{"compound": "TiOCl", "space_group": "Pmmn", "method": "r²SCAN+U+rVV10 and HSE06", "static permittivity": 10.8}
{"compound": "Ti2VO2(PO4)2", "space_group": "P2_1/c", "method": "r²SCAN+U and HSE06", "static permittivity": 12.0}
{"compound": "CaZn(AsO4)(OH)", "space_group": "P212121", "method": "r²SCAN", "static permittivity": 10.7}
{"compound": "C4H12O14P2Zn", "space_group": "P-1", "method": "r²SCAN and r²SCAN+rVV10", "static permittivity": 4.6}